Calculated properties

With HSEsol, we obtain for NiPtAl2 in I-4m2 a lowest optical phonon frequency at Γ (imaginary shown as negative) of 145.0 cm^-1.